Calculated properties

## TiNbSbO₆ (space group P1̄, #2)
r²SCAN shifted to the HSE06 gap results
refractive index at 589 nm (at 37° from a): 2.39
refractive index at 589 nm (at 26° from c): 2.43
refractive index at 589 nm (at 39° from b): 2.52